Cu3PS4 in Pmn21, Hg substituting for Cu (site 1 of 2), 1 in 12 | mBEEF (remark: doubtful: it includes the strain energy of another functional's geometry) | substitution energy: 1.91 eV